With r2SCAN+SOC, we obtain for CeI2Br6 (space group C2/c) a valence-band spin splitting Δ_v of 0.00 meV, a VB spin-splitting coefficient α of 0.00 eV Å, a spin splitting of the conduction band of 0.00 meV and a SOC-induced spin-splitting parameter α (conduction band) of 0.00 eV Å.

Calculations on O5 Si1 Sn1 Sr1 (space group C2/c) with r2SCAN+SOC yield a valence-band spin splitting Δ_v of 0.00 meV, a VB spin-splitting coefficient α of 0.00 eV Å, a spin splitting of the conduction band of 0.00 meV and a SOC-induced spin-splitting parameter α (conduction band) of 0.00 eV Å.

Calculations on Br1 Cl6 K2 Nb1 (space group P1) with r2SCAN+SOC yield a valence-band spin splitting Δ_v of 5 meV, a VB spin-splitting coefficient α of 0.06 eV Å, a spin splitting of the conduction band of 4 meV and a SOC-induced spin-splitting parameter α (conduction band) of 0.08 eV Å.

Calculations on LiCa2C3H (space group P4/mbm) with r2SCAN+SOC yield a valence-band spin splitting Δ_v of 0.00 meV, a VB spin-splitting coefficient α of 0.00 eV Å, a spin splitting of the conduction band of 0.00 meV and a SOC-induced spin-splitting parameter α (conduction band) of 0.00 eV Å.

Calculations on Y5CuW8O32 (space group C2) with r2SCAN+SOC yield a valence-band spin splitting Δ_v of 3 meV, a spin splitting of the conduction band of 8 meV and a SOC-induced spin-splitting parameter α (conduction band) of 0.12 eV Å.

With r2SCAN+SOC, we obtain for H6 Mg2 Sr1 (space group P4/mmm) a valence-band spin splitting Δ_v of 0.00 meV, a VB spin-splitting coefficient α of 0.00 eV Å, a spin splitting of the conduction band of 0.00 meV and a SOC-induced spin-splitting parameter α (conduction band) of 0.00 eV Å.

Calculations on Tl2BiAuCl6 (space group P1) with r2SCAN+SOC yield a valence-band spin splitting Δ_v of 12 meV, a VB spin-splitting coefficient α of 0.09 eV Å, a spin splitting of the conduction band of 18 meV and a SOC-induced spin-splitting parameter α (conduction band) of 0.37 eV Å.

With r2SCAN+SOC, we obtain for Al1 O5 Sr1 V1 (space group C2/c) a valence-band spin splitting Δ_v of 0.00 meV, a VB spin-splitting coefficient α of 0.00 eV Å, a spin splitting of the conduction band of 0.00 meV and a SOC-induced spin-splitting parameter α (conduction band) of 0.00 eV Å.

With r2SCAN+SOC, we obtain for Cs4 F10 Zn3 (space group Cmce) a valence-band spin splitting Δ_v of 0.00 meV, a VB spin-splitting coefficient α of 0.00 eV Å, a spin splitting of the conduction band of 0.00 meV and a SOC-induced spin-splitting parameter α (conduction band) of 0.00 eV Å.

With r2SCAN+SOC, we obtain for Cs1 Rb1 Se4 Y2 (space group P-6m2) a valence-band spin splitting Δ_v of 0.00 meV and a spin splitting of the conduction band of 0.00 meV.

Calculations on B3 Ba3 Ga1 O9 (space group R-3) with r2SCAN+SOC yield a valence-band spin splitting Δ_v of 0.00 meV, a VB spin-splitting coefficient α of 0.00 eV Å, a spin splitting of the conduction band of 0.00 meV and a SOC-induced spin-splitting parameter α (conduction band) of 0.00 eV Å.

With r2SCAN+SOC, we obtain for brucite magnesium dihydroxide (space group P-3m1) a valence-band spin splitting Δ_v of 0.00 meV, a VB spin-splitting coefficient α of 0.00 eV Å, a spin splitting of the conduction band of 0.00 meV and a SOC-induced spin-splitting parameter α (conduction band) of 0.00 eV Å.

With r2SCAN+SOC, we obtain for H2 S2 Sr1 (space group P-3m1) a valence-band spin splitting Δ_v of 0.00 meV, a VB spin-splitting coefficient α of 0.00 eV Å, a spin splitting of the conduction band of 0.00 meV and a SOC-induced spin-splitting parameter α (conduction band) of 0.00 eV Å.

Calculations on C32H22O2 (space group P-1) with r2SCAN+SOC yield a valence-band spin splitting Δ_v of 0.00 meV, a VB spin-splitting coefficient α of 0.00 eV Å, a spin splitting of the conduction band of 0.00 meV and a SOC-induced spin-splitting parameter α (conduction band) of 0.00 eV Å.

With r2SCAN+SOC, we obtain for Cd1 K1 O2 Rb1 (space group I4mm) a valence-band spin splitting Δ_v of 0.00 meV and a spin splitting of the conduction band of 0.00 meV.

With r2SCAN+SOC, we obtain for potassium tetracyanoplatinate (space group Pccn) a valence-band spin splitting Δ_v of 0.00 meV, a VB spin-splitting coefficient α of 0.00 eV Å, a spin splitting of the conduction band of 0.00 meV and a SOC-induced spin-splitting parameter α (conduction band) of 0.00 eV Å.

Calculations on Cs2 F1 H5 Si1 (space group I4mm) with r2SCAN+SOC yield a valence-band spin splitting Δ_v of 0.00 meV and a spin splitting of the conduction band of 0.00 meV.

With r2SCAN+SOC, we obtain for Cl3 Ga1 Li1 (space group Pnma) a valence-band spin splitting Δ_v of 0.00 meV, a VB spin-splitting coefficient α of 0.00 eV Å, a spin splitting of the conduction band of 0.00 meV and a SOC-induced spin-splitting parameter α (conduction band) of 0.00 eV Å.

Calculations on C4H7GaO8 (space group Ibam) with r2SCAN+SOC yield a valence-band spin splitting Δ_v of 0.00 meV, a VB spin-splitting coefficient α of 0.00 eV Å, a spin splitting of the conduction band of 0.00 meV and a SOC-induced spin-splitting parameter α (conduction band) of 0.00 eV Å.

With r2SCAN+SOC, we obtain for LaTeO4Cl (space group C2/m) a valence-band spin splitting Δ_v of 0.00 meV, a VB spin-splitting coefficient α of 0.00 eV Å, a spin splitting of the conduction band of 0.00 meV and a SOC-induced spin-splitting parameter α (conduction band) of 0.00 eV Å.

Calculations on C22H12S (space group P21) with r2SCAN+SOC yield a valence-band spin splitting Δ_v of 0.00 meV and a spin splitting of the conduction band of 0.00 meV.

Calculations on Na4Ga2S5 (space group P21/c) with r2SCAN+SOC yield a valence-band spin splitting Δ_v of 0.00 meV, a VB spin-splitting coefficient α of 0.00 eV Å, a spin splitting of the conduction band of 0.00 meV and a SOC-induced spin-splitting parameter α (conduction band) of 0.00 eV Å.

Calculations on C14H10BrN3 (space group Cc) with r2SCAN+SOC yield a valence-band spin splitting Δ_v of 0.00 meV and a spin splitting of the conduction band of 0.00 meV.

With r2SCAN+SOC, we obtain for C10H12ClNO2 (space group P-1) a valence-band spin splitting Δ_v of 0.00 meV, a VB spin-splitting coefficient α of 0.00 eV Å, a spin splitting of the conduction band of 0.00 meV and a SOC-induced spin-splitting parameter α (conduction band) of 0.00 eV Å.